According to DFT-r2SCAN, tetragonal intermetallic CrRh2Co(100) in I4/mmm, #139 (5.6 Å thick layer) has a specific surface energy of 2.3 J/m².